{"formula": "β-V₃S", "xc": "r²SCAN, from the Fermi surface", "direction-averaged plasma frequency [eV]": 1.87}
{"formula": "CaHf3N4", "sg": "P63/mmc", "xc": "r²SCAN, from the Fermi surface", "direction-averaged plasma frequency [eV]": 4.64}
{"formula": "CaMgAu", "sg": "Pnma", "xc": "r²SCAN, from the Fermi surface", "direction-averaged plasma frequency [eV]": 4.49}
{"formula": "orthorhombic Ti₃NbC₄", "sg": "Cmmm", "xc": "r²SCAN, from the Fermi surface", "direction-averaged plasma frequency [eV]": 5.15}
{"formula": "orthorhombic Sr₂HgN", "sg": "Cmcm", "xc": "r²SCAN, from the Fermi surface", "direction-averaged plasma frequency [eV]": 2.63}
{"formula": "monoclinic Th₄B₂C₅", "sg": "C2/m", "xc": "r²SCAN, from the Fermi surface", "direction-averaged plasma frequency [eV]": 1.61}
{"formula": "rhombohedral Lu₂AsTe", "sg": "R3̄m", "xc": "r²SCAN, from the Fermi surface", "direction-averaged plasma frequency [eV]": 4.16}
{"formula": "SrBi2", "sg": "Cmcm", "xc": "r²SCAN+rVV10, from the Fermi surface", "direction-averaged plasma frequency [eV]": 4.47}
{"formula": "ZrTi2N", "sg": "P63/mmc", "xc": "r²SCAN, from the Fermi surface", "direction-averaged plasma frequency [eV]": 3.42}
{"formula": "monoclinic In₃Te₂Se₂", "sg": "C2/m", "xc": "r²SCAN+rVV10, from the Fermi surface", "direction-averaged plasma frequency [eV]": 3.48}
{"formula": "orthorhombic ZrCuSn", "sg": "Pnma", "xc": "r²SCAN, from the Fermi surface", "direction-averaged plasma frequency [eV]": 3.17}
{"formula": "hexagonal ZrTe", "sg": "P6̄m2", "xc": "r²SCAN+rVV10, from the Fermi surface", "direction-averaged plasma frequency [eV]": 1.02}
{"formula": "YIr2B2C", "sg": "I4/mmm", "xc": "r²SCAN, from the Fermi surface", "direction-averaged plasma frequency [eV]": 5.16}
{"formula": "L10 TiGa", "xc": "r²SCAN, from the Fermi surface", "direction-averaged plasma frequency [eV]": 5.04}
{"formula": "trigonal Ag₂In₃", "sg": "P3̄m1", "xc": "r²SCAN, from the Fermi surface", "direction-averaged plasma frequency [eV]": 7.34}
{"formula": "orthorhombic Sr₃Ni₇N₄", "sg": "Immm", "xc": "r²SCAN, from the Fermi surface", "direction-averaged plasma frequency [eV]": 1.40}
{"formula": "Sc5Ga2Sb2", "sg": "Cmce", "xc": "r²SCAN, from the Fermi surface", "direction-averaged plasma frequency [eV]": 1.21}
{"formula": "Y2AsO", "sg": "Pmmn", "xc": "r²SCAN, from the Fermi surface", "direction-averaged plasma frequency [eV]": 2.23}
{"formula": "D022 VAl3", "sg": "I4/mmm", "xc": "r²SCAN, from the Fermi surface", "direction-averaged plasma frequency [eV]": 1.19}
{"formula": "Cu3SiTe4", "sg": "I-42m", "xc": "r²SCAN+rVV10, from the Fermi surface", "direction-averaged plasma frequency [eV]": 3.17}
{"formula": "Hf3AlN", "sg": "Cmcm", "xc": "r²SCAN, from the Fermi surface", "direction-averaged plasma frequency [eV]": 3.94}
{"formula": "monoclinic Sr₃Mg₂Sb₄", "sg": "C2/m", "xc": "r²SCAN+rVV10, from the Fermi surface", "direction-averaged plasma frequency [eV]": 1.05}
{"formula": "orthorhombic AcPt₂In₄", "sg": "Pnma", "xc": "r²SCAN, from the Fermi surface", "direction-averaged plasma frequency [eV]": 3.92}
{"formula": "Co6Si2B", "sg": "P-62m", "xc": "r²SCAN, from the Fermi surface", "direction-averaged plasma frequency [eV]": 2.17}
{"formula": "tetragonal HfTi₄N₄", "sg": "I4/m", "xc": "r²SCAN, from the Fermi surface", "direction-averaged plasma frequency [eV]": 4.06}
{"formula": "ReRu3", "sg": "P63/mmc", "xc": "r²SCAN, from the Fermi surface", "direction-averaged plasma frequency [eV]": 5.39}
{"formula": "hexagonal HfTaPt₆", "sg": "P6₃/mmc", "xc": "r²SCAN, from the Fermi surface", "direction-averaged plasma frequency [eV]": 2.43}
{"formula": "Nb5Se4", "sg": "I4/m", "xc": "r²SCAN+rVV10, from the Fermi surface", "direction-averaged plasma frequency [eV]": 3.12}
{"formula": "rhombohedral Ta₅Ga₂C₃", "sg": "R3̄m", "xc": "r²SCAN, from the Fermi surface", "direction-averaged plasma frequency [eV]": 3.25}
{"formula": "monoclinic Sc₃Se₂S₂", "sg": "C2/m", "xc": "r²SCAN+rVV10, from the Fermi surface", "direction-averaged plasma frequency [eV]": 3.19}
{"formula": "CsCl-type IrAl", "xc": "r²SCAN, from the Fermi surface", "direction-averaged plasma frequency [eV]": 4.38}
{"formula": "cubic PdCd₂In", "sg": "F4̄3m", "xc": "r²SCAN, from the Fermi surface", "direction-averaged plasma frequency [eV]": 7.47}